tantalum selenide TaSe₂ [No. 187], (0001)-plane biaxial strain: -1% by rVV10 => average DOS within approximately ±0.4 eV of the Fermi level 0.678 states/eV per atom, E(ε) − E(0) 2.728 meV atom⁻¹, mean in-plane stress σ_∥ (positive = tensile) -1.998 GPa
Sr2HfZrO6 [Pm] by PBEsol (remark: without LO-TO splitting) => top zone-centre optical mode 761 1/cm
ZrMn2O6 [P-31m], at 5 GPa by PBEsol (remark: not the ground state; without LO-TO splitting) => top zone-centre optical mode 776 1/cm
GaAl₄As₄Bi [No. 119] by PBEsol => compression modulus 64 GPa
intermetallic Y₃Au₂CuAl₃ [No. 189] by MACE-MPA-0 (machine-learned potential) => formation energy from the elements -0.71 eV per atom
isoferroplatinum (FePt₃), +3% strain along [110], no Poisson relaxation by mBEEF (remark: not the ground state) => magnetic moment 1.12 μ_B/atom; vs measured: unstrained FePt3 (disordered, Fm-3m): saturation moment per atom = 1 μB (disordered by plastic deformation, 24.9 at.% Fe)
Ti2CO [P4/mmm] by HSE06 => lowest ω_opt(Γ) (< 0 if imaginary) 251.8 1/cm
Al₃InGa₂As₂P₄ [No. 5] by r2SCAN => formation energy from the elements -0.57 eV per atom
barium nickel germanide BaNiGe [No. 129] by PBEsol => c33 21.95 GPa, c44 7.17 GPa, direction-averaged Drude plasma frequency 3.392 eV, bare in-plane plasma frequency ω_p,ab 3.979 eV, directionally averaged resistivity–mean free path product 19.27 10⁻¹⁶ Ω m², in-plane ρλ product 14.42 10⁻¹⁶ Ω m²
NaCd2InSe3S [Cm] by PBEsol (remark: doubtful) => static dielectric constant ε_0 9.6
Fr₅CuO₂Po [No. 123] by PBEsol => c44 3.80 GPa, Poisson's ratio from the Hill-averaged bulk and shear moduli 0.348, polycrystalline longitudinal sound velocity 2.036 km/s, aggregate shear-wave velocity V_S 0.983 km/s, Debye temperature from elastic constants 97.06 K
GaAl3InBAs6 [Cm] by PET-OMat-S+D3(BJ) (machine-learned potential) => shear modulus (VRH average) 37.53 GPa, polycrystalline Young's modulus (Hill) 96.06 GPa, maximum zone-centre vibrational frequency of the computational cell 570.8 1/cm, mixing energy relative to GaAl₄BAs₆ and GaIn₄BAs₆ in the Cm structure 17.83 meV atom⁻¹, Poisson's ratio from the Hill-averaged bulk and shear moduli 0.280, calculated Vickers hardness (empirical relation) 5.667 GPa
Ca₂ZnTe₂S [No. 71] by SevenNet-0 (machine-learned potential) => lowest ω_opt(Γ) (< 0 if imaginary) -123.7 1/cm
WRu2Si [P4/mmm] by BEEF-vdW => formation energy from the elements -0.35 eV per atom
ordered Si₀.₅Sn₀.₂₅Ge₀.₂₅ [No. 9], [001] axis strained uniaxially by +2% by LAK => E(ε) − E(0) 4.036 meV atom⁻¹, axial stress under uniaxial loading (tensile positive) 2.600 GPa
La3Tl3S3TeSe2 [Cm], +5.4% shear strain between [100] and [010] by r2SCAN => lowest ω_opt(Γ) (< 0 if imaginary) 29.40 1/cm, relative permittivity ε_r (electronic contribution, averaged over directions) 6.860, n_avg (long-wavelength limit, mean over directions) 2.619